Computed values

Task: estimate the transition-state theory on r2SCAN+rVV10 result for isopropoxodimethylaluminium adsorbed on a full inhibitor layer of butanethiol (bound by BuSH → C4H9* + S* + ½ H2; 2.7 per nm²), less one molecule per cell, on clean W(110) (lateral cell area 1.48 nm², under 10 Pa of gas) (remark: not checked against measurements; with estimated vibrations).
Answer: log10 of the fractional coverage of physisorbed or chemisorbed intact molecules in equilibrium with the gas at 250 °C, not counting reactions 0.0